r2SCAN meta-GGA run on InAl4Sb3As2 (R3m), on the lattice of GaAl4Sb3As2 finished: average nearest-neighbour interatomic distance = 2.557 angstrom, mean distance between the indium site and the 4 closest atoms = 2.607 angstrom
r2SCAN meta-GGA run on AlHfBi (P4/nmm), on the lattice of MgHfBi finished: average nearest-neighbour interatomic distance = 2.985 angstrom, mean distance between the aluminum site and the 9 closest atoms = 3.038 angstrom
HSE06 hybrid DFT run on rhombohedral CdY2SiO6 (R-3, no. 148), lattice parameters set to CdLa2SiO6 values finished: average nearest-neighbour interatomic distance = 1.960 angstrom, mean distance between the yttrium site and the 3 closest atoms = 2.251 angstrom
r2SCAN meta-GGA run on tetragonal CoSi2 (I4/mcm, no. 140), lattice parameters set to CoGe2 values finished: average nearest-neighbour interatomic distance = 2.490 angstrom, mean distance between the silicon site and the 5 closest atoms = 2.505 angstrom
r2SCAN+D3(BJ) run on trigonal Sn2GeSSe5 (P3m1, no. 156), strained +1.8% in shear between [11-20] and [1-100] finished: average nearest-neighbour interatomic distance = 2.621 angstrom, minimum first-shell coordination distance d_min of Sn = 2.673 angstrom, longest Sn bond length in the first coordination shell = 2.694 angstrom
DFT (PBEsol) run on cubic CsYbCl3, [110] axis strained by +2.4%, remaining dimensions unchanged (remark: doubtful) finished: average nearest-neighbour interatomic distance = 2.878 angstrom, minimum first-shell coordination distance d_min of Cs = 3.742 angstrom, longest Cs bond length in the first coordination shell = 3.832 angstrom
r2SCAN meta-GGA run on rhombohedral WVC2 (R-3m, no. 166), lattice parameters set to WTiC2 values finished: average nearest-neighbour interatomic distance = 2.157 angstrom, mean distance between the vanadium site and the 6 closest atoms = 2.147 angstrom
r2SCAN meta-GGA run on rhombohedral In5Al2As7 (R3m, no. 160), lattice parameters set to In5Al2P7 values finished: average nearest-neighbour interatomic distance = 2.475 angstrom, mean distance between the arsenic site and the 4 closest atoms = 2.506 angstrom
r2SCAN meta-GGA run on rhombohedral ordered Cd0.8Zn0.2S0.8Se0.2 (R3m, no. 160), +3.6% equibiaxial strain in (0001), other strain components zero finished: average nearest-neighbour interatomic distance = 2.539 angstrom, minimum first-shell coordination distance d_min of Zn = 2.358 angstrom, longest Zn bond length in the first coordination shell = 2.578 angstrom
r2SCAN meta-GGA run on Mg3ZrIr4 (P4/mmm), on the lattice of Mg3TaIr4 finished: average nearest-neighbour interatomic distance = 2.679 angstrom, mean distance between the zirconium site and the 8 closest atoms = 2.713 angstrom
r2SCAN meta-GGA run on 2H delafossite AgAlO2, [0001] axis strained by +3%, remaining dimensions unchanged finished: average nearest-neighbour interatomic distance = 1.992 angstrom, minimum first-shell coordination distance d_min of Al = 1.930 angstrom, longest Al bond length in the first coordination shell = 1.930 angstrom
r2SCAN meta-GGA run on hexagonal NiSn (P63/mmc, no. 194), lattice parameters set to AuSn values finished: average nearest-neighbour interatomic distance = 2.838 angstrom, mean distance between the nickel site and the 8 closest atoms = 2.858 angstrom
r2SCAN meta-GGA run on tetragonal BeCdSe2 (P-4m2, no. 115), lattice parameters set to BeZnSe2 values finished: average nearest-neighbour interatomic distance = 2.275 angstrom, mean distance between the cadmium site and the 4 closest atoms = 2.521 angstrom
r2SCAN meta-GGA run on CoNi2Cd3 (P4/mmm), on the lattice of CoNi2Ga3 finished: average nearest-neighbour interatomic distance = 2.485 angstrom, mean radius of the first coordination shell around the cadmium site = 2.562 angstrom
r2SCAN meta-GGA run on rhombohedral CaYIrRh3 (R3m, no. 160), strained +3.6% in shear between [0001] and [1-100] finished: average nearest-neighbour interatomic distance = 2.775 angstrom, minimum first-shell coordination distance d_min of Ir = 2.603 angstrom, longest Ir bond length in the first coordination shell = 2.672 angstrom
r2SCAN meta-GGA run on triclinic In2AuAlSb2P2 (P1, no. 1), lattice parameters set to In2GaAlSb2P2 values finished: average nearest-neighbour interatomic distance = 2.488 angstrom, mean distance between the gold site and the 4 closest atoms = 2.550 angstrom
r2SCAN meta-GGA run on orthorhombic ZnSbP (I212121, no. 24), lattice parameters set to ZnAsP values finished: average nearest-neighbour interatomic distance = 2.406 angstrom, mean distance between the antimony site and the 4 closest atoms = 2.562 angstrom
HSE06 hybrid DFT run on monoclinic ordered AlP0.625Sb0.375 (Pm, no. 6), +2.25% equibiaxial strain in (010), other strain components zero finished: average nearest-neighbour interatomic distance = 2.463 angstrom, minimum first-shell coordination distance d_min of Sb = 2.614 angstrom, longest Sb bond length in the first coordination shell = 2.717 angstrom
r2SCAN meta-GGA run on hexagonal Li7Sb (P-6m2, no. 187), lattice parameters set to Mg7Sb values finished: average nearest-neighbour interatomic distance = 3.079 angstrom, mean distance between the lithium site and the 12 closest atoms = 3.177 angstrom
HSE06 hybrid DFT run on rhombohedral CsNbO3 (R3m, no. 160), lattice parameters set to TlNbO3 values finished: average nearest-neighbour interatomic distance = 2.051 angstrom, mean distance between the cesium site and the 12 closest atoms = 2.911 angstrom
DFT (PBEsol) run on triclinic BaBSe3 (P1, no. 1), lattice parameters set to BaBS3 values finished: average nearest-neighbour interatomic distance = 2.201 angstrom, mean radius of the first coordination shell around the selenium site = 1.995 angstrom
r2SCAN meta-GGA run on rhombohedral ZnIn4As4S (R3m, no. 160), lattice parameters set to ZnIn4P4S values finished: average nearest-neighbour interatomic distance = 2.490 angstrom, mean distance between the arsenic site and the 4 closest atoms = 2.538 angstrom
r2SCAN+D3(BJ) run on triclinic BiSb3P4Se4 (P1, no. 1), lattice parameters set to BiSb3P4S4 values finished: average nearest-neighbour interatomic distance = 2.346 angstrom, mean radius of the first coordination shell around the selenium site = 2.263 angstrom
DFT (PBEsol) run on tetragonal BaEu4Cd (P4/mmm, no. 123), lattice parameters set to BaEu4Y values finished: average nearest-neighbour interatomic distance = 3.574 angstrom, mean distance between the cadmium site and the 12 closest atoms = 3.489 angstrom
r2SCAN meta-GGA run on hexagonal SnFe3Ge2 (P6/mmm, no. 191), [11-20] axis strained by -1.5%, remaining dimensions unchanged finished: average nearest-neighbour interatomic distance = 2.518 angstrom, minimum first-shell coordination distance d_min of Fe = 2.510 angstrom, longest Fe bond length in the first coordination shell = 2.586 angstrom
r2SCAN meta-GGA run on tetragonal ordered Mg2.5Cd0.5Zn2Sn (I4/mmm, no. 139), +2.4% equibiaxial strain in (001), other strain components zero finished: average nearest-neighbour interatomic distance = 2.935 angstrom, minimum first-shell coordination distance d_min of Mg = 2.867 angstrom, longest Mg bond length in the first coordination shell = 3.298 angstrom
r2SCAN meta-GGA run on orthorhombic Rh2Zr3Cd (Fmmm, no. 69), lattice parameters set to Rh2CdIn3 values finished: average nearest-neighbour interatomic distance = 2.733 angstrom, mean distance between the zirconium site and the 10 closest atoms = 2.990 angstrom
HSE06 hybrid DFT run on rhombohedral Na4ZnAs2 (R-3m, no. 166), -2.4% equibiaxial strain in (0001), other strain components zero finished: average nearest-neighbour interatomic distance = 2.675 angstrom, minimum first-shell coordination distance d_min of As = 2.295 angstrom, longest As bond length in the first coordination shell = 2.295 angstrom
r2SCAN meta-GGA run on tetragonal CaZrCu2 (P4/mmm, no. 123), lattice parameters set to CaZrIr2 values finished: average nearest-neighbour interatomic distance = 2.829 angstrom, mean distance between the copper site and the 13 closest atoms = 3.024 angstrom
r2SCAN meta-GGA run on Sn3PbSi2 (Imm2), +3.6% biaxial strain in the (100) plane, other dimensions held finished: average nearest-neighbour interatomic distance = 2.731 angstrom, minimum first-shell coordination distance d_min of Pb = 2.774 angstrom, longest Pb bond length in the first coordination shell = 2.930 angstrom
r2SCAN meta-GGA run on monoclinic ordered Zn0.5Cd0.5P2 (Pc, no. 7), strained +4.5% in shear between [010] and [001] finished: average nearest-neighbour interatomic distance = 2.266 angstrom, minimum first-shell coordination distance d_min of Zn = 2.367 angstrom, longest Zn bond length in the first coordination shell = 2.466 angstrom
DFT (PBEsol) run on tetragonal TaCu6Al (P4/mmm, no. 123), lattice parameters set to TaPd6Al values finished: average nearest-neighbour interatomic distance = 2.742 angstrom, mean distance between the copper site and the 12 closest atoms = 2.744 angstrom